According to PET-OMAD-S (machine-learned potential), Ta15Ru in Pm-3m has a polycrystalline longitudinal sound velocity of 3.748 km/s, a polycrystalline transverse sound velocity of 1.519 km/s and a Debye characteristic temperature from elastic data of 197.8 K. According to PET-OMat-S (machine-learned potential), NiMg3 in Pm-3m has a polycrystalline longitudinal sound velocity of 5.585 km/s, a polycrystalline transverse sound velocity of 2.926 km/s and a Debye characteristic temperature from elastic data of 374.7 K. According to PET-MAD-S 1.6 (machine-learned potential), Al3GaN3P in P1 has a polycrystalline longitudinal sound velocity of 8.660 km/s, a polycrystalline transverse sound velocity of 4.897 km/s and a Debye characteristic temperature from elastic data of 696.1 K. According to PET-OMat-S (machine-learned potential), MgFe2O4 in Fd-3m (remark: not the ground state) has a polycrystalline longitudinal sound velocity of 7.488 km/s, a polycrystalline transverse sound velocity of 3.843 km/s and a Debye characteristic temperature from elastic data of 573.7 K.